DFT results

formula, symmetry, system, functional, vacuum work function [eV]
orthorhombic BiRh3Te2(311) slab, "Cmcm, no. 63", -, r2SCAN+rVV10, 4.56
trigonal MnNi3Sn2(10-13) slab, "P-3m1, no. 164", -, DFT (r2SCAN), 4.49
monoclinic PtTe4(10-2) slab, "P2/m, no. 10", -, r2SCAN+rVV10, 4.97
monoclinic ordered RhIn0.8Al0.2(101) slab, "C2/m, no. 12", -, r2SCAN+rVV10, 4.72
cubic Ni2TaAl(110) slab, "Fm-3m, no. 225", spin-unpolarized, DFT (r2SCAN), 4.49
cubic KWO3(210) slab, "Pm-3m, no. 221", -, DFT (r2SCAN), 2.78
Ba3NiZn2, Cmcm, "(010) surface, no spin", DFT (r2SCAN), 2.31
trigonal Ta4Ga2C3(01-13) slab, "P-3m1, no. 164", -, DFT (r2SCAN), 3.79
rhombohedral RbAlTi2N4(0001) slab, "R-3m, no. 166", -, r2SCAN+rVV10, 2.18
Mo3Al2C, P4132, (110) surface, DFT (r2SCAN), 4.35
B2 LaTl(110) slab, -, -, r2SCAN+rVV10, 3.14
rhombohedral NaZr2O2(0001) slab, "R-3m, no. 166", -, DFT (r2SCAN), 2.61
monoclinic Nb3W2Si3C(021) slab, "C2/m, no. 12", -, r2SCAN+rVV10, 4.19
Mg2Cu3Ga, R-3m, (02-21) surface, DFT (r2SCAN), 4.11
tetragonal LuIr2B2(114) slab, "I4/mmm, no. 139", -, DFT-PBEsol, 4.03
hexagonal CdScHf2N2(10-10) slab, "P63/mmc, no. 194", -, DFT (r2SCAN), 3.67
Eu4WO7, P21, (101) surface, DFT (r2SCAN), 2.30
TiMo2B4, Immm, (015) surface, DFT (r2SCAN), 4.61
rhombohedral Zr3N2(11-20) slab, "R-3c, no. 167", -, DFT (r2SCAN), 3.32
monoclinic Co2PtGe4As2(10-1) slab, "P21/c, no. 14", -, DFT (r2SCAN), 4.64
CoSn2, I4/mcm, (211) surface, DFT (r2SCAN), 4.38
NiIn3, P-3m1, "(11-20) surface, no spin", RPBE, 3.96
tetragonal MgPt2Sn3(212) slab, "P42/mcm, no. 132", -, DFT (r2SCAN), 4.33
monoclinic CoRuP2(111) slab, "P21/m, no. 11", spin-unpolarized, DFT (r2SCAN), 4.85
CsCl-type MgRh(210) slab, -, -, r2SCAN+rVV10, 4.00
rhombohedral Lu6Zr13N20(0001) slab, "R-3m, no. 166", -, DFT (r2SCAN), 6.64
Pt2ZnAl, I4/mmm, (213) surface, r2SCAN+rVV10, 4.83
cubic Lu3AlN(211) slab, "Pm-3m, no. 221", -, DFT (r2SCAN), 3.05
tetragonal Rh2HfSn(213) slab, "I4/mmm, no. 139", -, DFT (r2SCAN), 4.43
hexagonal Rh3SbTe2(0001) slab, "P63/mmc, no. 194", -, r2SCAN+rVV10, 4.58
tetragonal MgNiGa(001) slab, "P4/nmm, no. 129", spin-unpolarized, DFT-PBEsol, 3.32
beta-brass (CuZn), -, (210) surface, DFT (r2SCAN), 4.46